formula & case & functional & remark & IR intensity per cell from the dynamic dipole normal to the surface [km/mol] \\
\hline
hydroxylated (101) face of α-cristobalite SiO2 with 4.9 OH nm⁻² present as single silanols & band of the bend of CH bonded to two C and Hf (the 5th highest in wavenumber of 5 such; 3 modes per cell) at the reacting site before the step O-Hf(C5H5)(OH)2* + H2O → O-Hf(OH)3* + CpH (earlier: HfCp(NMe2)3 binds at O-H and loses NMe2 as HNMe2, then H2O replaces the grafted group's NMe2 with OH, releasing HNMe2 (twice)), 1.6 nm² surface cell & rev-vdW-DF2 & not checked against measurements & 60 \\